Computed values

We ran r2SCAN + dilute-defect thermodynamics with r2SCAN vibrations on a titanium-on-silicon antisite defect in titanium monosilicide (TiSi) (No. 62) (remark: not checked against measurements; uses lower magnetic states in which it wasn't relaxed) and found that its log₁₀ of the thermal-equilibrium defect concentration per lattice site at 400 °C at exact stoichiometry is -23.6, its log10 of the equilibrium defect site fraction (per lattice site) at 400 °C, 0.2 at.% Si excess is -46.1 and its log10 of the equilibrium defect site fraction (per lattice site) at 400 °C, 0.2 at.% Ti excess is -2.7. When yttrium antisite on the aluminum site paired with aluminum interstitial in Al₃Y (No. 194) (lowest such form found) is calculated with PBEsol + dilute-defect thermodynamics with r2SCAN vibrations (remark: not checked against measurements), the log₁₀ of the thermal-equilibrium defect concentration per lattice site at 400 °C at exact stoichiometry is -32.4, the log10 of the equilibrium defect site fraction (per lattice site) at 400 °C, 0.2 at.% Al excess is -39.1 and the log10 of the equilibrium defect site fraction (per lattice site) at 400 °C, 0.2 at.% Y excess is -22.4. When niobium antisite on the aluminum site paired with aluminum interstitial in niobium trialuminide (Al₃Nb) (No. 139) (lowest such form found, D022 structure) is calculated with r2SCAN + dilute-defect thermodynamics with r2SCAN vibrations (remark: not checked against measurements), the log₁₀ of the thermal-equilibrium defect concentration per lattice site at 400 °C at exact stoichiometry is -43.7, the log10 of the equilibrium defect site fraction (per lattice site) at 400 °C, 0.2 at.% Al excess is -54.5 and the log10 of the equilibrium defect site fraction (per lattice site) at 400 °C, 0.2 at.% Nb excess is -35.6. We ran PBEsol + dilute-defect thermodynamics with r2SCAN vibrations on a hafnium-on-silicon antisite defect in hafnium disilicide (HfSi₂) (No. 63) (site of multiplicity 4 and symmetry m2m, lowest such form found) (remark: not checked against measurements) and found that its log₁₀ of the thermal-equilibrium defect concentration per lattice site at 400 °C at exact stoichiometry is -22.9, its log10 of the equilibrium defect site fraction (per lattice site) at 400 °C, 0.2 at.% Hf excess is -9.6 and its log10 of the equilibrium defect site fraction (per lattice site) at 400 °C, 0.2 at.% Si excess is -29.6. We ran RPBE + dilute-defect thermodynamics with r2SCAN vibrations on a missing platinum atom in PtAl (No. 198) (remark: the same calculation in r2SCAN missed its lab check on diffusion in compounds) and found that its log₁₀ of the thermal-equilibrium defect concentration per lattice site at 400 °C at exact stoichiometry is -9.9, its log10 of the equilibrium defect site fraction (per lattice site) at 400 °C, 0.2 at.% Al excess is -4.2 and its log10 of the equilibrium defect site fraction (per lattice site) at 400 °C, 0.2 at.% Pt excess is -13.6. When Ni vacancy in NiAl (Pm-3m) is calculated with r2SCAN + dilute-defect thermodynamics with r2SCAN vibrations (remark: this method missed its lab check on diffusion in compounds), the log₁₀ of the thermal-equilibrium defect concentration per lattice site at 400 °C at exact stoichiometry is -5.4, the log10 of the equilibrium defect site fraction (per lattice site) at 400 °C, 0.2 at.% Al excess is -2.4 and the log10 of the equilibrium defect site fraction (per lattice site) at 400 °C, 0.2 at.% Ni excess is -7.0. When a rhenium self-interstitial in Al₆Re (No. 63) (Re-Al dumbbell on Al's site, oriented about ⟨-112⟩) is calculated with RPBE + dilute-defect thermodynamics with r2SCAN vibrations (remark: not checked against measurements), the log₁₀ of the thermal-equilibrium defect concentration per lattice site at 400 °C at exact stoichiometry is -18.4, the log10 of the equilibrium defect site fraction (per lattice site) at 400 °C, 0.2 at.% Al excess is -24.4 and the log10 of the equilibrium defect site fraction (per lattice site) at 400 °C, 0.2 at.% Re excess is -10.3. When V on Al's site in Al3V (I4/mmm) (site of multiplicity 2 and symmetry 4/mmm, D022 structure) is calculated with r2SCAN + dilute-defect thermodynamics with r2SCAN vibrations (remark: not checked against measurements; uses lower magnetic states in which it wasn't relaxed), the log₁₀ of the thermal-equilibrium defect concentration per lattice site at 400 °C at exact stoichiometry is -9.8, the log10 of the equilibrium defect site fraction (per lattice site) at 400 °C, 0.2 at.% Al excess is -19.3 and the log10 of the equilibrium defect site fraction (per lattice site) at 400 °C, 0.2 at.% V excess is -2.7.